Simulation summary

LiBe4N3 [Cmcm, #63]; r2SCAN; formation energy: -1.04 eV/atom
Be2(BO3)(OH) [C2, #5]; r²SCAN+rVV10; formation energy: -2.53 eV/atom
Mo3TcC2 [Pc, #7]; r2SCAN; formation energy: -0.08 eV/atom
LaSnTaO6 [P4/mmm]; r²SCAN+rVV10; formation energy: -2.90 eV/atom
CoNi6Pd [Fm-3m, #225]; r2SCAN; formation energy: 0.03 eV/atom
HfTi2N4 [P4_122, #91]; r2SCAN; formation energy: -1.64 eV/atom
Zn3WO6 [Pna21]; r2SCAN; formation energy: -1.90 eV/atom
PtSiO4 [P-3, #147]; r2SCAN; formation energy: -1.77 eV/atom
As2Po2Te [R-3m]; r²SCAN+rVV10; formation energy: 0.05 eV/atom
Ba3FeWN5 [Pmma]; r2SCAN; formation energy: -0.79 eV/atom
ScAuGe [F-43m]; SCAN; formation energy: -0.97 eV/atom
NiFe2SiO6 [C2/m, #12]; r²SCAN+U; formation energy: -1.98 eV/atom